Simulation summary

LaLiS2 (space group P2_1/c) by DFT-r2SCAN => abs(C_Q) for La 20.7 MHz, highest nuclear quadrupole resonance frequency of lanthanum 3.99 MHz
InZn6Ag6 (space group P6/mmm) by DFT-r2SCAN => abs(C_Q) for In 248 MHz, highest nuclear quadrupole resonance frequency of indium 41.4 MHz
Mg(SCN)2·4H2O (space group P2_1/c) by r2SCAN+rVV10 => abs(C_Q) for S 36.1 MHz, highest nuclear quadrupole resonance frequency of sulfur 18.1 MHz
InPt2SrSi (space group P4/nmm) by DFT-r2SCAN => abs(C_Q) for In 94.2 MHz, highest nuclear quadrupole resonance frequency of indium 15.7 MHz, electric field gradient V_zz at Si -2.00 ×10²¹ V/m², EFG asymmetry (Si) 0.00
RuYLa2Sr (space group P4/mmm) by DFT-r2SCAN => abs(C_Q) for Ru 44.1 MHz, highest nuclear quadrupole resonance frequency of ruthenium 13.2 MHz
ZnTiTeO6 (space group P-31c) by DFT-r2SCAN => abs(C_Q) for Ti 17.4 MHz, highest nuclear quadrupole resonance frequency of titanium 3.73 MHz, electric field gradient V_zz at Te 2.36 ×10²¹ V/m², EFG asymmetry (Te) 0.00, electric field gradient V_zz at O 9.71 ×10²¹ V/m², EFG asymmetry (O) 0.65
Ca2SrBa (space group Cmcm) by DFT-r2SCAN => abs(C_Q) for Sr 6.48 MHz, highest nuclear quadrupole resonance frequency of strontium 1.08 MHz, electric field gradient V_zz at Ca -0.53 ×10²¹ V/m², EFG asymmetry (Ca) 0.27, abs(C_Q) for Ca 0.521 MHz, highest nuclear quadrupole resonance frequency of calcium 0.111 MHz
BiIn9Mg2 (space group P4/mmm) by DFT-r2SCAN => abs(C_Q) for Bi 179 MHz, highest nuclear quadrupole resonance frequency of bismuth 29.9 MHz
CsNa(NO3)2 (space group C2/c) by DFT-r2SCAN => abs(C_Q) for Na 0.528 MHz, highest nuclear quadrupole resonance frequency of sodium 0.267 MHz, electric field gradient V_zz at N -0.25 ×10²¹ V/m², EFG asymmetry (N) 0.35, abs(C_Q) for N 0.124 MHz, highest nuclear quadrupole resonance frequency of nitrogen 0.104 MHz
GaZnHf6 (space group P4/mmm) by DFT-r2SCAN => abs(C_Q) for Ga 0.264 MHz, highest nuclear quadrupole resonance frequency of gallium 0.132 MHz
C18H17NO (space group P-1) by r2SCAN+rVV10 => abs(C_Q) for N 4.38 MHz, highest nuclear quadrupole resonance frequency of nitrogen 3.42 MHz
Ru3Ta2Hf (space group P4/mmm) by DFT-r2SCAN => abs(C_Q) for Ta 35.5 MHz, highest nuclear quadrupole resonance frequency of tantalum 7.61 MHz
VSnCsBr6 (space group P312) by r2SCAN+U+rVV10 => abs(C_Q) for Br 157 MHz, highest nuclear quadrupole resonance frequency of bromine 85.6 MHz
MnSrO2Br (space group Cmcm) by r2SCAN+U => abs(C_Q) for Mn 85.0 MHz, highest nuclear quadrupole resonance frequency of manganese 25.4 MHz, electric field gradient V_zz at O -3.42 ×10²¹ V/m², EFG asymmetry (O) 0.39, abs(C_Q) for O 2.12 MHz, highest nuclear quadrupole resonance frequency of oxygen 0.618 MHz
InPbAgF6 (space group P4_2nm) by DFT-r2SCAN => abs(C_Q) for In 65.5 MHz, highest nuclear quadrupole resonance frequency of indium 10.2 MHz
Ga2InIr (space group Cmcm) by DFT-r2SCAN => abs(C_Q) for Ga 22.9 MHz, highest nuclear quadrupole resonance frequency of gallium 12.8 MHz
C6H8KN5O2 (space group C2/c) by r2SCAN+rVV10 => abs(C_Q) for O 7.82 MHz, highest nuclear quadrupole resonance frequency of oxygen 2.12 MHz
NbHfSc14 (space group Amm2) by DFT-r2SCAN => abs(C_Q) for Nb 34.9 MHz, highest nuclear quadrupole resonance frequency of niobium 5.50 MHz
ScTc2O8Cl (space group P-3m1) by DFT-r2SCAN => abs(C_Q) for Tc 1.98 MHz, highest nuclear quadrupole resonance frequency of technetium 0.330 MHz, electric field gradient V_zz at Cl 11.5 ×10²¹ V/m², EFG asymmetry (Cl) 0.00, abs(C_Q) for Cl 22.7 MHz, highest nuclear quadrupole resonance frequency of chlorine 11.3 MHz
Ga2Ni9Ti (space group P4/mmm) by DFT-r2SCAN => abs(C_Q) for Ga 0.312 MHz, highest nuclear quadrupole resonance frequency of gallium 0.156 MHz
Sr3Ni2Cu2As4 (space group P-3m1) by DFT-r2SCAN => abs(C_Q) for Cu 53.8 MHz, highest nuclear quadrupole resonance frequency of copper 26.9 MHz
Sn2RhMgSr (space group P4/nmm) by DFT-r2SCAN => abs(C_Q) for Mg 2.32 MHz, highest nuclear quadrupole resonance frequency of magnesium 0.695 MHz, electric field gradient V_zz at Rh -2.11 ×10²¹ V/m², EFG asymmetry (Rh) 0.00
GaCu3S4 (space group I-42m) by DFT-r2SCAN => abs(C_Q) for S 7.77 MHz, highest nuclear quadrupole resonance frequency of sulfur 3.90 MHz
AlPt2Sc (space group Pmmm) by DFT-r2SCAN => abs(C_Q) for Al 0.526 MHz, highest nuclear quadrupole resonance frequency of aluminum 0.144 MHz
Zn7La2Ge (space group P-4m2) by DFT-r2SCAN => abs(C_Q) for Ge 38.7 MHz, highest nuclear quadrupole resonance frequency of germanium 6.44 MHz
Fe3V2Ta (space group P4/mmm) by DFT-r2SCAN => abs(C_Q) for V 0.059 MHz, highest nuclear quadrupole resonance frequency of vanadium 0.013 MHz
WNb2Zr (space group P4/mmm) by DFT-r2SCAN => abs(C_Q) for Nb 18.5 MHz, highest nuclear quadrupole resonance frequency of niobium 3.09 MHz, electric field gradient V_zz at W 2.42 ×10²¹ V/m², EFG asymmetry (W) 0.00
Ca2Ba2P2O (space group I4/mmm) by r2SCAN+rVV10 => abs(C_Q) for Ca 5.29 MHz, highest nuclear quadrupole resonance frequency of calcium 1.13 MHz, electric field gradient V_zz at P -0.128 ×10²¹ V/m², EFG asymmetry (P) 0.00, electric field gradient V_zz at O 1.57 ×10²¹ V/m², EFG asymmetry (O) 0.00
Ga2Cu2Ni2TiHf (space group P-4m2) by DFT-r2SCAN => abs(C_Q) for Ti 5.48 MHz, highest nuclear quadrupole resonance frequency of titanium 1.18 MHz, electric field gradient V_zz at Ni 0.77 ×10²¹ V/m², EFG asymmetry (Ni) 0.83, abs(C_Q) for Ni 3.00 MHz, highest nuclear quadrupole resonance frequency of nickel 1.67 MHz
ZnRhKH6 (space group P312) by DFT-r2SCAN => abs(C_Q) for H 0.073 MHz, highest nuclear quadrupole resonance frequency of hydrogen 0.063 MHz
FeMn3Ta2 (space group P6_3/mmc) by DFT-r2SCAN => abs(C_Q) for Mn 18.3 MHz, highest nuclear quadrupole resonance frequency of manganese 5.27 MHz, electric field gradient V_zz at Fe -3.88 ×10²¹ V/m², EFG asymmetry (Fe) 0.14
CrMoTa2 (space group P4/mmm) by DFT-r2SCAN => abs(C_Q) for Cr 3.77 MHz, highest nuclear quadrupole resonance frequency of chromium 1.88 MHz